Simulation summary

Compound & Space group & Method & Remark & Result \\
\hline
monoclinic HfZr$_2$S$_2$Se$_4$ & Cm & rVV10 & - & hole eff. mass (directional harmonic avg.) 0.367 mₑ \\
tetragonal Cs$_3$Ag$_2$Cl$_3$Br$_2$ & I4/mmm & DFT-PBEsol & - & hole eff. mass (directional harmonic avg.) 0.892 mₑ \\
monoclinic ZrHf$_2$Se$_5$S & Cm & rev-vdW-DF2 & - & hole eff. mass (directional harmonic avg.) 0.301 mₑ; modulus of rigidity (Hill average) 24.65 GPa; Young's modulus (Voigt–Reuss–Hill average) 59.71 GPa; maximum zone-centre phonon frequency ω$_{max}$ of the modelled cell 287.5 cm⁻¹; formation energy referenced to the P-31m phases of ZrHf$_2$Se$_6$ and ZrHf$_2$S$_6$ 1.223 meV/atom; Poisson's ratio (Hill) 0.211 \\
monoclinic Pb$_4$SnSe$_2$Te$_3$ & C2/m & DFT (r2SCAN) & doubtful & hole eff. mass (directional harmonic avg.) 0.110 mₑ \\
monoclinic Ca$_2$Bi$_2$SbPO$_8$ & Cm & DFT-PBEsol & doubtful & hole eff. mass (directional harmonic avg.) 3.055 mₑ \\
cubic Fr$_2$TlAlF$_6$ & Fm-3m & r²SCAN+D3(BJ) & - & hole eff. mass (directional harmonic avg.) 3.767 mₑ \\
monoclinic Pb$_3$Zr$_2$SnO$_9$ & Cm & DFT-PBEsol & doubtful & hole eff. mass (directional harmonic avg.) 0.966 mₑ \\
monoclinic ordered WTe$_{1.5}$S$_{0.5}$ & Cm & hybrid DFT (HSE06) & - & hole eff. mass (directional harmonic avg.) 1.203 mₑ \\